Compound & Symmetry & experiment & Functional & Remark & Formation enthalpy [eV atom⁻¹] \\
\hline
Ta-Mo compound Ta4Mo5 & Fmmm & - & SCAN+rVV10 & doubtful: it includes the strain energy of another functional's geometry & -0.15 \\
tantalum tungsten sulfide TaWS4 & Pmma & - & rVV10 & - & -1.02 \\
barium lead magnesium fluoride Ba3PbMg2F12 & Amm2 & - & r²SCAN & - & -3.85 \\
Pd2B & Pnnm & - & BEEF-vdW & doubtful: it includes the strain energy of another functional's geometry & -0.21 \\
La-Zn-In compound La2Zn2In & P4/mbm & - & AM05 & doubtful: it includes the strain energy of another functional's geometry & -0.35 \\
ilmenite SnTiO3 & - & - & MS2 & doubtful: it includes the strain energy of another functional's geometry & -2.50 \\
α-Ti2O3 & - & formation enthalpy -1520.9 kJ/mol, or -3.1526 eV/atom (β, 298 K) & r²SCAN & - & -3.17 \\
ordered Hf0.5Zr0.5Mo2O8 & C2/m & - & rev-vdW-DF2 & - & -2.54 \\
In2Ga3P4As & Cm & - & PET-OMat-S (machine-learned potential) & - & -0.31 \\
Ca-Au-Ag compound Ca6AuAg & I4/mmm & - & vdW-DF2 & doubtful: it includes the strain energy of another functional's geometry & -0.39 \\
BaSr5N3H3 & P31m & - & PET-OMAD-S (machine-learned potential) & - & -0.65 \\
bismuth gallium oxide BiGaO3 & Pnma & - & HSE06 & - & -1.45 \\
lanthanum nickel germanide LaNiGe3 & I4mm & - & r²SCAN & - & -0.64 \\
ordered Ba0.5Sr0.5Al2S2Se2 & C222 & - & r²SCAN & - & -1.61 \\
calcium palladium aluminum germanide Ca3PdAl3Ge2 & P-62m & - & LDA & - & -0.73 \\
Rb2ZrBr3Cl3 & Fmm2 & - & HSE06 & - & -1.98 \\
Sr-Ni-Pd-In compound Sr2NiPdIn2 & Pmn21 & - & r²SCAN & - & -0.49 \\
ordered Nb2Co2GaSb0.5As0.5 & I-4 & - & HSE06 & - & -0.37 \\
Cu3AgBr2Cl6 & Cm & - & rev-vdW-DF2 & - & -0.57 \\
Sc-Ag-Cu-Al compound Sc4Ag2CuAl & R-3m & - & PBEsol & - & -0.32 \\
Fe3Co2Pt4 & C2/m & - & PBEsol & - & -0.13 \\
Ra2LuSbO6 & Fm-3m & - & HSE06 & - & -2.67 \\
palladium nickel platinum silicide Pd2Ni3PtSi4 & Amm2 & - & LDA & doubtful: it includes the strain energy of another functional's geometry & -0.56 \\
SnAs4S7 & Cm & - & PET-MAD-S 1.6 (machine-learned potential) & doubtful: it relaxed to a cell whose proportions differ from the given one's by over 8% & -0.15 \\
Pb3PdO4 & I4/mmm & - & MACE-MPA-0 (machine-learned potential) & - & -0.87 \\
Pd-In compound PdIn4 & P4/nbm & - & r2SCAN-L & doubtful: it includes the strain energy of another functional's geometry & -0.21 \\
BaLaNSe & Pca21 & - & r²SCAN & - & -1.87 \\
cesium rubidium magnesium bromide CsRb2MgBr5 & Immm & - & LDA & doubtful: it includes the strain energy of another functional's geometry & -1.94 \\
RbCaVI2Cl4 & C2 & - & PET-OMat-S (machine-learned potential) & - & -1.73 \\
Ag-Cu compound Ag2Cu & P4/nmm & - & r²SCAN & - & 0.05 \\
CrBO4 & I-4 & - & PBEsol & - & -2.00 \\
CaRuB & P4/nmm & - & HSE06 & doubtful: it includes the strain energy of another functional's geometry & -0.39 \\